According to r2SCAN, an In atom (bonded to 5 O; 2.63 Å from the defect) at interstitial H (charge +1; as a hydroxyl; nearest metals In at 2.6 Å, In at 2.6 Å, Ga at 2.8 Å, Zn at 3.4 Å and In at 3.5 Å) in low-density a-InGaZnO₄ (ρ = 4.75 g/cm³) (remark: not checked against measurements; a learned potential made the glass; without the cell's charged background, about 0.2 eV higher per unit of positive charge; with the core hole its sign may differ) has an initial-state In 1s binding-energy shift (relative to its element's mean in the defect-free film) of 0.05 eV and an initial-state In 1s binding-energy shift (relative to the same atom without the defect) of 0.01 eV.